First-principles data

KLiMgSe2 [No. 119]
functional: r2SCAN meta-GGA
volume per atom: 25.0 A^3/atom

Mg2Cd2SeS3 [P1]
functional: DFT (PBEsol)
volume per atom: 23.7 A^3/atom

MnInGaTe4 [No. 82], on the lattice of MgInGaTe4
functional: DFT-LDA
largest local spin magnetic moment μ_spin: 3.992 Bohr magnetons

AuAgCl6 [No. 148], -1% biaxial strain in the (0001) plane
functional: DFT-LDA
E(ε) − E(0): 0.700 meV atom⁻¹
mean biaxial stress (tension positive): -0.544 GPa

MgZr2Zn [P4/mmm]
functional: PET-MAD-S 1.6 (machine-learned potential)
remark: without LO-TO splitting
ω_max(Γ): 299 1/cm

NbMoAg2Al4 [No. 115], on the lattice of NbMoCu2Al4
functional: r2SCAN meta-GGA
ρph(300 K) in the ab plane: 39.73 μΩ cm
phonon contribution to the c-axis resistivity at 300 K: 40.69 μΩ cm
λe-ph: 0.610
electron MFP at 300 K: 4.203 nm

TiVMoPt [No. 216]
functional: MACE-MPA-0 (machine-learned potential)
minimum optical phonon frequency ω_min at the Γ point (imaginary modes negative): 161.9 1/cm

CdCo3O4 [No. 166]
functional: DFT (PBEsol)
remark: not the ground state
ρ: 7.359 g/cm^3
mean nearest-neighbour distance: 2.125 Å
a-axis length: 3.101 Å
unit-cell parameter c: 28.71 Å
average Co-site bond length (6 nearest neighbors): 2.100 Å

CuSiAsTe [No. 160]
functional: DFT (PBEsol)
D(E) averaged from about 0.2 eV below to about 0.2 eV above EF: 0.296 states/eV per atom
mean carrier speed at the Fermi energy: 4.198 10⁵ m/s

Nb3CrC4 [No. 221]
functional: DFT-LDA
formation energy from the elements: -0.36 eV atom⁻¹

CaMgSbCl [No. 166]
functional: HSE06+D3
calculated E_gap: 2.11 eV

PdPtH6 [No. 148], -1.6% biaxial strain in the (10-10) plane
functional: SevenNet-l3i5 (machine-learned potential)
volume per atom: 8.6 A^3/atom